First-principles data

* HfO2 (hafnium oxide) [Pca21], interstitial Cr (Cr_i): DD-RSH-CAM shortest Cr–O separation, defect charge +4 1.84 Å, shortest Cr–O separation, defect charge +3 1.88 Å, shortest Cr–O separation, defect charge +2 1.91 Å, shortest Cr–O separation, defect charge +1 1.93 Å, shortest Cr–O separation, defect charge 0 1.94 Å
* B-tantalum pentoxide, Cr replacing Ta (CrTa): DD-RSH-CAM shortest Cr–O separation, defect charge -2 1.90 Å, off-center distance of the Cr dopant, charge state -2 0.13 Å
* ferroelectric lithium niobate [R3c], Cr replacing Li (CrLi): DFT (r2SCAN) shortest Cr–O separation, defect charge +5 1.69 Å, off-center distance of the Cr dopant, charge state +5 0.05 Å, shortest Cr–O separation, defect charge +4 1.69 Å, off-center distance of the Cr dopant, charge state +4 0.12 Å, shortest Cr–O separation, defect charge +3 1.80 Å, off-center distance of the Cr dopant, charge state +3 0.16 Å
* ZnInGaO4 (indium gallium zinc oxide) [R3m], interstitial Cr (Cr_i): DD-RSH-CAM (remark: this charge state isn't settled) shortest Cr–O separation, defect charge +3 1.96 Å, shortest Cr–O separation, defect charge +2 2.01 Å
* hexagonal La2O3 [P-3m1], Cr on La's site: hybrid DFT (HSE06) shortest Cr–O separation, defect charge 0 1.86 Å, off-center distance of the Cr dopant, charge state 0 0.70 Å, shortest Cr–O separation, defect charge -1 1.99 Å, off-center distance of the Cr dopant, charge state -1 0.96 Å, shortest Cr–O separation, defect charge -3 1.99 Å, off-center distance of the Cr dopant, charge state -3 1.02 Å
* beta-Ga2O3 [C2/m], Cr on Ga's site, on the 4i site with 6 O neighbours at a mean 2.00 Å: DD-RSH-CAM shortest Cr–O separation, defect charge 0 1.96 Å, off-center distance of the Cr dopant, charge state 0 0.05 Å
* MgO [Fm-3m], Cr on Mg's site: DD-RSH-CAM shortest Cr–O separation, defect charge +2 1.91 Å, off-center distance of the Cr dopant, charge state +2 0.01 Å, shortest Cr–O separation, defect charge +1 2.02 Å, off-center distance of the Cr dopant, charge state +1 0.00 Å, shortest Cr–O separation, defect charge 0 2.10 Å, off-center distance of the Cr dopant, charge state 0 0.00 Å
* anatase titanium dioxide, interstitial Cr (Cr_i): hybrid DFT (HSE06) (remark: this charge state isn't settled) shortest Cr–O separation, defect charge +6 1.62 Å, shortest Cr–O separation, defect charge +5 1.62 Å, shortest Cr–O separation, defect charge +4 1.73 Å, shortest Cr–O separation, defect charge +3 1.91 Å, shortest Cr–O separation, defect charge +2 1.94 Å